First-principles data

Compound & Case & Functional & Remark & Thermodynamic threshold (T = 0 K) [eV] \\
\hline
gas-phase dissociative electron attachment e⁻ + Ir(hfac) → Ir⁻ + hfac & hfac: hexafluoroacetylacetonato & B2GP-PLYP-D3(BJ)//ωB97X-D3(BJ) & not checked against measurements & 2.23 \\
gas-phase dissociative electron attachment e⁻ + AlMe2(OH2) → AlMe2⁻ + H2O & - & B2GP-PLYP-D3(BJ)//ωB97X-D3(BJ) & not checked against measurements & -0.32 \\
gas-phase dissociative ionization e⁻ + MoCp2(OMe) → MoCp(OMe) + Cp⁺ + 2 e⁻ & - & r2SCAN-D4//ωB97X-D3(BJ) & not checked against measurements & 11.30 \\
gas-phase reaction e + Sb(OH) → Sb⁺ + OH + 2e & - & ωB97M-V//ωB97X-D3(BJ) & not checked against measurements; an atom's spin-orbit lowering may be too small & 11.64 \\
gas-phase dissociative ionization e⁻ + B(CH2tBu)Cl2 → BCl2 + CH2tBu⁺ (rearranged) + 2 e⁻ & - & r2SCAN-D4//ωB97X-D3(BJ) & not checked against measurements & 10.48 \\
the gas-phase ion-pair formation e⁻ + SnH3(NEt2) → SnH2(NEt2)⁺ + H⁻ + e⁻ & - & ωB97M-V//ωB97X-D3(BJ) & not checked against measurements & 8.75 \\
dissociation of an isolated GaFBr$_{2}$ molecule into GaFBr and Br⁻ upon capture of a free electron & - & B2GP-PLYP-D3(BJ)//ωB97X-D3(BJ) & not checked against measurements & 0.29 \\
O⁺ fragment ion production via e⁻ + MnO$_{3}$ → MnO$_{2}$ + O⁺ + 2e⁻ in the gas phase & - & PBE0-D3(BJ)//ωB97X-D3(BJ) & not checked against measurements; the double hybrid and the other functionals disagree & 17.32 \\
F⁻ + SiF(NH$_{3}$)⁺ ion-pair channel of gas-phase SiF$_{2}$(NH$_{3}$) under electron impact & - & CCSD(T)//ωB97X-D3(BJ) & not checked against measurements & 9.09 \\
gas-phase dissociative ionization e⁻ + NiCl2(NHMe2) → NiCl2 + HNMe2⁺ + 2 e⁻ & - & PBE0-D3(BJ)//ωB97X-D3(BJ) & not checked against measurements & 9.46 \\
the gas-phase dissociative ionization e⁻ + Hf(NH2)2 → Hf(NH2)⁺ + NH2 + 2 e⁻ & - & PBE0-D3(BJ)//ωB97X-D3(BJ) & not checked against measurements; the spin-orbit correction may lower a closed shell slightly too much & 10.60 \\
the gas-phase dissociative ionization e⁻ + CoOF2 → CoOF⁺ + F + 2 e⁻ & - & PBE0-D3(BJ)//ωB97X-D3(BJ) & not checked against measurements; a ground state's spin is unsure & 13.90 \\